Within r2SCAN+rVV10, the reaction GeH4(g) → GeH3* + H* (dissociative adsorption) at the two atoms of one dimer (bare Si and bare Si) on clean Si(001)-2×1 with a single Ge atom at the nearest non-bonded equivalent surface site (2.36 nm² surface cell) is found to have a d(Ge–Si) at the TS (bond formed) of 2.95 Å, a d(H–Si) at the TS (bond formed) of 1.60 Å, a R(Ge-H) in the transition-state geometry, bond broken of 1.82 Å and a lower-bound estimate of the transition structure's imaginary frequency of 199 cm-1.